| compound | symmetry | method | remark | highest phonon wavenumber at q = 0 (without LO–TO splitting) [cm^-1] |
|---|---|---|---|---|
| CoPtCuAl5 | P4mm, No. 99 | PBEsol | without LO-TO splitting | 356 |
| MgCu5 | C2/m, No. 12 | PET-OMAD-S (machine-learned potential) | without LO-TO splitting | 319 |
| Sn3Ge2Si | Cm, No. 8 | PET-OMAD-S (machine-learned potential) | without LO-TO splitting | 350 |
| CaLaAgSe3 | P21/m, No. 11 | PBEsol | without LO-TO splitting | 189 |